| Formula | Case | Method | Remark | Result |
|---|---|---|---|---|
| ZrO2:C (Pca2₁, C on 3.12% of cation sites) | stress-free, one quasi-random Zr31CO64 cell | DFT-LDA | not checked against measurements | cell parameter a 5.210 angstrom; unit-cell dimension along the b axis 5.021 angstrom; unit-cell edge c 5.034 angstrom |
| zinc blende Al0.83Sc0.17N doped with 16.7% Ga on the cation sites | stress-free, one quasi-random Al32Sc8Ga8N48 cell | DFT-LDA | - | cell parameter a 4.438 angstrom |
| wurtzite GaN with B on 4.17% of the cation sites | (0001) film at 0% biaxial strain, one quasi-random Ga46B2N48 cell | DFT (PBEsol) | not checked against measurements | cell parameter a 3.156 angstrom; unit-cell edge c 5.144 angstrom |
| perovskite-type PbTiO3 | (001) film at +1% biaxial strain, space group Amm2, pseudocubic axes a ≤ b | DFT (PBEsol) | not checked against measurements | lattice parameter along the a axis 4.031 angstrom; length of lattice vector b 4.031 angstrom; cell parameter along the c axis 3.854 angstrom; V_f.u. 62.61 Å3; avg. ∠M–X–M (X = anion linking MX₆ octahedra) 166.2 ° |